[revTPSS] B4HfZr (P6/mmm): electronic density of states near the Fermi level (within about 0.2 eV) = 0.107 states/eV per atom
[r2SCAN] Fe2MnSi (Fm-3m), strained +2.4% in shear between [110] and [001]: mean nearest-neighbour distance = 2.373 angstrom, shortest center-to-vertex distance in the Mn coordination polyhedron = 2.380 angstrom, distance from Mn to its farthest first-shell neighbor = 2.425 angstrom